Simulation summary

Task: estimate the r2SCAN meta-GGA result for a (110) slab of Se4 Ti5 in I4/m (remark: on (110), next to Ti).
Answer: r2SCAN H2O* dissociation barrier 1.14 eV, H2O dissociation barrier starting from the gas-phase molecule at the r2SCAN level 0.38 eV, H2O dissociated-state energy with the fragments next to each other (r2SCAN meta-GGA) -1.03 eV and ETS for H2O dissociation in r2SCAN 0.376 eV

Q: What does r2SCAN meta-GGA give for the (110) surface of Hf2Cu2Ga3 in I4/mmm (remark: on (110), O next to Hf, H to Ga and Hf)?
A: The r2SCAN H2O* dissociation barrier is 0.55 eV and the ETS for H2O dissociation in r2SCAN is -0.52 eV.

Q: What does r2SCAN meta-GGA give for a (110) slab of Cu2 Hf1 Sn1 in Fm-3m (remark: on (110), O next to Hf, H to Cu and Hf)?
A: The r2SCAN H2O* dissociation barrier is 0.46 eV, the ETS for H2O dissociation in r2SCAN is -0.577 eV and the H2O dissociated-state energy with the fragments next to each other (r2SCAN meta-GGA) is -2.30 eV.

Q: What does r2SCAN meta-GGA give for the (0001) surface of CaCu2Zn3 in P6/mmm (remark: on the CaCu2 side of (0001), O next to Ca, H to Ca and Cu)?
A: The r2SCAN H2O* dissociation barrier is 0.61 eV and the ETS for H2O dissociation in r2SCAN is -0.137 eV.

Task: estimate the r2SCAN meta-GGA result for a (10-12) slab of Ni3 Si1 Zr2 in P6_3/mmc (remark: on (10−12), nearest to Ni and Zr).
Answer: r2SCAN H2O* dissociation barrier 0.24 eV, ETS for H2O dissociation in r2SCAN -0.89 eV and H2O dissociated-state energy with the fragments next to each other (r2SCAN meta-GGA) -3.06 eV

Q: What does r2SCAN meta-GGA give for a (210) slab of Ge1 Ir1 Ti1 in Pnma (remark: on (210), O next to Ti, H to Ir and Ti)?
A: The r2SCAN H2O* dissociation barrier is 0.39 eV and the ETS for H2O dissociation in r2SCAN is -0.597 eV.

Task: estimate the r2SCAN meta-GGA result for a (001) slab of Au1 Nb2 Ta1 in Cmmm (remark: on (001), next to Nb).
Answer: r2SCAN H2O* dissociation barrier 0.71 eV, H2O dissociation barrier starting from the gas-phase molecule at the r2SCAN level 0.34 eV, H2O dissociated-state energy with the fragments next to each other (r2SCAN meta-GGA) -1.86 eV and ETS for H2O dissociation in r2SCAN 0.341 eV

Task: estimate the r2SCAN meta-GGA result for a (010) slab of In1 Ni2 Th1 in Pmma (remark: on the ThNi side of (010), O next to Th, H to Ni and Th).
Answer: r2SCAN H2O* dissociation barrier 0.12 eV, ETS for H2O dissociation in r2SCAN -0.786 eV and H2O dissociated-state energy with the fragments next to each other (r2SCAN meta-GGA) -2.59 eV

Q: What does r2SCAN meta-GGA give for a (121) slab of Ge4 Pd4 Tm3 in Immm (remark: on (121), O next to Tm, H to Pd and Tm)?
A: The r2SCAN H2O* dissociation barrier is 0.54 eV, the H2O dissociated-state energy with the fragments next to each other (r2SCAN meta-GGA) is -1.54 eV and the ETS for H2O dissociation in r2SCAN is -0.566 eV.

Q: What does r2SCAN meta-GGA give for a (001) slab of Be1 Si2 Ti2 in C2/m (remark: on (001), O next to Ti, H to Si and Ti)?
A: The r2SCAN H2O* dissociation barrier is 0.68 eV, the H2O dissociation barrier starting from the gas-phase molecule at the r2SCAN level is 0.04 eV, the H2O dissociated-state energy with the fragments next to each other (r2SCAN meta-GGA) is -0.77 eV and the ETS for H2O dissociation in r2SCAN is 0.041 eV.

Q: What does r2SCAN meta-GGA give for a (110) slab of Al3 Cu2 Sr1 in Cmcm (remark: on the Sr side of (110), O next to Sr, H to Al and Sr)?
A: The r2SCAN H2O* dissociation barrier is 0.47 eV, the H2O dissociated-state energy with the fragments next to each other (r2SCAN meta-GGA) is -1.15 eV and the ETS for H2O dissociation in r2SCAN is -0.422 eV.

Task: estimate the r2SCAN meta-GGA result for a (001) slab of Ge5 Mn3 in P-4n2 (remark: on (001), O next to Mn, H to Ge).
Answer: r2SCAN H2O* dissociation barrier 1.06 eV, H2O dissociation barrier starting from the gas-phase molecule at the r2SCAN level 0.41 eV and ETS for H2O dissociation in r2SCAN 0.413 eV

Q: What does r2SCAN meta-GGA give for a (11-20) slab of N2 Sc1 Ta1 in P6_3/mmc (remark: on (11−20), O next to Sc and Ta, H to Ta)?
A: The r2SCAN H2O* dissociation barrier is 0.02 eV.

Q: What does r2SCAN meta-GGA give for a (110) slab of Mo2 Nb2 Ta1 in I4/mmm (remark: on (110), nearest to Mo and Nb)?
A: The r2SCAN H2O* dissociation barrier is 0.19 eV, the ETS for H2O dissociation in r2SCAN is -0.49 eV and the H2O dissociated-state energy with the fragments next to each other (r2SCAN meta-GGA) is -2.91 eV.

Q: What does r2SCAN meta-GGA give for a (041) slab of Mo1 Ta7 in Cmmm (remark: on (041), next to Ta)?
A: The r2SCAN H2O* dissociation barrier is 0.15 eV, the H2O dissociated-state energy with the fragments next to each other (r2SCAN meta-GGA) is -3.30 eV and the ETS for H2O dissociation in r2SCAN is -0.635 eV.

Q: What does r2SCAN meta-GGA give for the (10-10) surface of YZr5 in P-62m (remark: on the Zr side of (10−10), next to Zr)?
A: The r2SCAN H2O* dissociation barrier is 0.32 eV, the H2O dissociated-state energy with the fragments next to each other (r2SCAN meta-GGA) is -2.79 eV and the ETS for H2O dissociation in r2SCAN is -0.729 eV.